Calculations on rhombohedral Er2GeI2 in R-3m, #166 with HSE (remark: 4f levels left out) yield a computed E_g of 0.50 eV.